| Crystal | Symmetry | Functional | Magnetic moment [μ_B/atom] |
|---|---|---|---|
| ZnAu<sub>2</sub>Pd | I4/mmm | r²SCAN | 0.0 |